First-principles data

Task: estimate the DFT (PBEsol) result for orthorhombic TaW₅Mo₆ (Immm).
Answer: calculated electronic band gap 0.00 eV

Q: What does DFT (PBEsol) give for trigonal CsRbMgFeH₆ (P3m1)?
A: The calculated electronic band gap is 1.45 eV.

Q: What does HISS+SOC give for the rhombohedral CaLa₂P(112̄0) surface (R3̄m) (film thickness 8.0 Å)?
A: The calculated electronic band gap is 0.00 eV.

Task: estimate the DFT (PBEsol) result for a (110) film of NiCu4 (about 8 Å thick ({210} on the underlying cubic axes), with Ru for the outermost Cu).
Answer: calculated electronic band gap 0.00 eV

Task: estimate the r2SCAN meta-GGA result for the (110) surface of Cu3GeO4 (Pmn21) (8.3 Å film).
Answer: calculated electronic band gap 0.00 eV

Q: What does DFT (PBEsol) give for the monoclinic Sc₂Zr₃C₄(001) surface (C2/m) (film thickness 14.1 Å)?
A: The calculated electronic band gap is 0.00 eV.

Q: What does r2SCAN meta-GGA give for the (001) surface of Cu4Al (P21/m) (12.7 Å film)?
A: The calculated electronic band gap is 0.00 eV.

Q: What does DFT (PBEsol) give for monoclinic Hf₅TaW₂C₈ (P2/m)?
A: The calculated electronic band gap is 0.00 eV.

Task: estimate the r2SCAN meta-GGA result for monoclinic Sr₃Cr₂O₈ (C2) (remark: doubtful).
Answer: calculated electronic band gap 0.23 eV

Q: What does HSE06 hybrid DFT give for the orthorhombic Mg₂La₃Au₃Sn(010) surface (Amm2) (film thickness 19.6 Å)?
A: The calculated electronic band gap is 0.00 eV.

Task: estimate the HSE06+D3 result for a two-dimensional crystal of monoclinic Hf₂ZrTiS₈ (Pm) (1L).
Answer: calculated electronic band gap 1.55 eV

Q: What does r2SCAN+D3(BJ)-ATM+SOC give for monoclinic La₆GeTe₃S₂ (C2/m)?
A: The calculated electronic band gap is 0.00 eV.

Task: estimate the sX-LDA result for L12 YPd3 (Pm-3m).
Answer: calculated electronic band gap 0.00 eV
In the lab, it shows a band gap of 0 eV (a metal, no gap).

Q: What does HSE03 give for rhombohedral BaAu₃Si (R3m)?
A: The calculated electronic band gap is 0.00 eV.

Q: What does r2SCAN+D4 give for triclinic CdHg₅O₆ (P1̄)?
A: The calculated electronic band gap is 0.99 eV.

Q: What does HSE06 hybrid DFT give for trigonal RuNi₃Cu₂ (P3m1)?
A: The calculated electronic band gap is 0.00 eV.